hybrid DFT (HSE06) run on monoclinic hafnium oxide in P2_1/c, monoclinic, S-S pair (S_O–S_O), charge +1, spin 1/2, on the O site with 3 Hf at a mean 2.08 Å and the O site with 3 Hf at a mean 2.08 Å, about C1 symmetry, nucleus: O with 4 Hf at 2.17 to 2.24 Å, 2.78 Å from the atom with the most spin (remark: this charge is never the stable one; the sign means little, as η is near 1) finished: quadrupole coupling eQVzz/h of ¹⁷O = -0.77 MHz, field-gradient asymmetry η = 0.94
r2SCAN on HSE06 geometries run on alpha-Al2O3 in R-3c, Os on Al's site, charge +2, spin 3/2, about C3 symmetry, nucleus: O with 3 Al at 1.92 to 2.11 Å and 1 Os at 1.96 Å, 1.96 Å from the atom with the most spin, mean of 3 alike (remark: the sign means little, as η is near 1) finished: quadrupole coupling eQVzz/h of ¹⁷O = -3.25 MHz